Computed values

| Compound | Symmetry | Case | Functional | Remark | Result |
|---|---|---|---|---|---|
| orthorhombic SnSi3C2Ge2 | Fmm2, #42 | neutral silicon interstitial (Si_i), 32-atom supercell | GGA-PBEsol | - | electronic DOS in a window of about ±0.4 eV centered on the Fermi energy 0.214 states/eV per atom |
| HfNb2Se6 | - | Ta substituting for Nb in a sheet, 1 in 6 | GGA-PBEsol | doubtful: the cells may differ in a second way, such as a distortion that only some of them made, so their differences needn't come from the stated change | electronic DOS in a window of about ±0.4 eV centered on the Fermi energy 0.419 states/eV per atom |
| Sc6As2P3S | P-1 | Zr substituting for Sc (next to 1 As, 3 P and 2 S), 1 in 18 | r²SCAN | - | electronic DOS in a window of about ±0.4 eV centered on the Fermi energy 0.231 states/eV per atom |
| monoclinic WLuSr2O6 | C2/m, #12 | - | EV93 | - | electronic DOS in a window of about ±0.4 eV centered on the Fermi energy 0.389 states/eV per atom |
| Ta5W4Mo | P4/mmm | Mn substituting for Ta (site 3 of 3), 1 in 20 | r²SCAN | - | electronic DOS in a window of about ±0.4 eV centered on the Fermi energy 0.674 states/eV per atom |
| La6Rh2CoAu | R3 | neutral La vacancy (site 1 of 2), 30-atom cell | WC | - | electronic DOS in a window of about ±0.4 eV centered on the Fermi energy 0.821 states/eV per atom |
| orthorhombic InAuHf | Cmcm, #63 | - | BLYP | - | electronic DOS in a window of about ±0.4 eV centered on the Fermi energy 0.397 states/eV per atom |
| Ca2Rh3Zn | R-3m | - | rev-vdW-DF2 | - | electronic DOS in a window of about ±0.4 eV centered on the Fermi energy 0.887 states/eV per atom |
| orthorhombic AlPt2 | Pnma, #62 | manganese incorporated on the platinum sublattice (Mn_Pt) (site 1 of 2), substitution level 1/16 | r²SCAN+rVV10 | - | electronic DOS in a window of about ±0.4 eV centered on the Fermi energy 0.319 states/eV per atom; electron spin polarization in an energy window around E_F 0.72 %; net μ_spin per cell 4.485 μB; largest single-site spin moment (m_max) 4.113 μB |
| rhombohedral Sn4CrSe8 | R-3m, #166 | neutral tin-site vacancy (V_Sn) (site 1 of 2), 26-atom supercell | r²SCAN | - | electronic DOS in a window of about ±0.4 eV centered on the Fermi energy 0.132 states/eV per atom; electron spin polarization in an energy window around E_F 8.16 %; net μ_spin per cell 5.996 μB; largest single-site spin moment (m_max) 3.011 μB |
| trigonal Al3GaN3As | P3m1, #156 | neutral arsenic-site vacancy (V_As), 32-atom supercell | r²SCAN | - | electronic DOS in a window of about ±0.4 eV centered on the Fermi energy 0.132 states/eV per atom |
| orthorhombic Cu3Ag2Pt | Pmmm, #47 | lithium incorporated on the silver sublattice (Li_Ag), substitution level 1/12 | r²SCAN | - | electronic DOS in a window of about ±0.4 eV centered on the Fermi energy 0.326 states/eV per atom |
| trigonal Zn2Cu2Ca3Sb4 | P-3m1, #164 | - | r²SCAN | - | electronic DOS in a window of about ±0.4 eV centered on the Fermi energy 0.068 states/eV per atom |
| YZrMo4 | F-43m | - | rev-vdW-DF2 | - | electronic DOS in a window of about ±0.4 eV centered on the Fermi energy 0.902 states/eV per atom |
| orthorhombic Pt2YGe | Pnma, #62 | - | GGA-PBEsol | - | electronic DOS in a window of about ±0.4 eV centered on the Fermi energy 0.368 states/eV per atom; polycrystalline shear modulus in the Voigt-Reuss-Hill approximation 56.99 GPa; VRH-averaged elastic modulus E 152.4 GPa; Poisson's ratio from the Hill-averaged bulk and shear moduli 0.337; polycrystalline longitudinal elastic wave velocity v_l 4.245 km s⁻¹; transverse sound velocity v_t of the polycrystalline aggregate 2.105 km s⁻¹ |
| AlZr3C2 MAX phase | - | tin incorporated on the aluminum sublattice (Sn_Al), substitution level 1/6 | GAM | - | electronic DOS in a window of about ±0.4 eV centered on the Fermi energy 0.283 states/eV per atom |
| rhombohedral AlZr2N | R-3m, #166 | neutral zirconium-site vacancy (V_Zr), 52-atom supercell | GGA-PBEsol | - | electronic DOS in a window of about ±0.4 eV centered on the Fermi energy 0.401 states/eV per atom |
| trigonal Ge2SSe | P3m1, #156 | arsenic incorporated on the selenium sublattice (As_Se), substitution level 1/9 | rVV10 | - | electronic DOS in a window of about ±0.4 eV centered on the Fermi energy 0.100 states/eV per atom |
| tetragonal BiTi2Sc2Sb | I4mm, #107 | neutral antimony on the titanium site (Sb_Ti), 30-atom supercell | HSE | - | electronic DOS in a window of about ±0.4 eV centered on the Fermi energy 0.720 states/eV per atom |
| monoclinic Mo4W3Ta4 | C2/m, #12 | neutral tantalum on the molybdenum site (Ta_Mo) (next to 3 Mo, 2 Ta and 3 W), 44-atom supercell | GGA-PBEsol | - | electronic DOS in a window of about ±0.4 eV centered on the Fermi energy 0.550 states/eV per atom |
| tetragonal ZrHf4N4 | I4/m, #87 | sodium incorporated on the hafnium sublattice (Na_Hf), substitution level 1/16 | HSE | - | electronic DOS in a window of about ±0.4 eV centered on the Fermi energy 0.285 states/eV per atom |
| tetragonal Mo2CeCSi2 | P4/mmm, #123 | neutral cerium-site vacancy (V_Ce), 24-atom supercell | optB88-vdW | - | electronic DOS in a window of about ±0.4 eV centered on the Fermi energy 0.703 states/eV per atom |
| monoclinic Nb4TaN5 | Cm, #8 | oxygen incorporated on the nitrogen sublattice (O_N) (site 4 of 5), 10% O doping | GGA-PBEsol | - | electronic DOS in a window of about ±0.4 eV centered on the Fermi energy 0.158 states/eV per atom |
| A15 PtNb3 | Pm-3n, #223 | - | AM05 | doubtful: the average over energy may be far from the value at the Fermi level itself, and can even change the other way | electronic DOS in a window of about ±0.4 eV centered on the Fermi energy 1.111 states/eV per atom |
| trigonal Zr2N2Te | P-3m1, #164 | niobium incorporated on the zirconium sublattice (Nb_Zr), substitution level 1/12 | BEEF-vdW | - | electronic DOS in a window of about ±0.4 eV centered on the Fermi energy 0.166 states/eV per atom |
| tetragonal CoRhLaAs2 | P4/nmm, #129 | gallium incorporated on the arsenic sublattice (Ga_As) (5-fold site), 25% Ga doping | GGA-PBEsol | - | electronic DOS in a window of about ±0.4 eV centered on the Fermi energy 0.544 states/eV per atom |
| HfZr3C4 | R-3m | P substituting for C (next to 6 Zr), 1 in 16 | mBEEF | - | electronic DOS in a window of about ±0.4 eV centered on the Fermi energy 0.144 states/eV per atom |
| Sr2PbO4-type Mn2GeO4 | - | - | DFT-LDA | not the ground state | electronic DOS in a window of about ±0.4 eV centered on the Fermi energy 0.223 states/eV per atom; electron spin polarization in an energy window around E_F 48.87 %; largest single-site spin moment (m_max) 4.351 μB |
| monoclinic Ti4Zr3HfN4 | Pm, #6 | neutral zirconium interstitial (Zr_i), 24-atom supercell | HSE | doubtful: the average over energy may be far from the value at the Fermi level itself, and can even change the other way | electronic DOS in a window of about ±0.4 eV centered on the Fermi energy 0.339 states/eV per atom |
| A15 IrV3 | - | platinum incorporated on the vanadium sublattice (Pt_V), substitution level 1/24 | TM | - | electronic DOS in a window of about ±0.4 eV centered on the Fermi energy 0.838 states/eV per atom |
| hexagonal Cu4ScLa | P6/mmm, #191 | - | vdW-DF-cx | - | electronic DOS in a window of about ±0.4 eV centered on the Fermi energy 0.698 states/eV per atom |
| 4Hb-TaSe2 | P6_3/mmc, #194 | gold incorporated on the tantalum sublattice (Au_Ta) (site 2 of 2), substitution level 1/12 | rVV10 | - | electronic DOS in a window of about ±0.4 eV centered on the Fermi energy 0.602 states/eV per atom |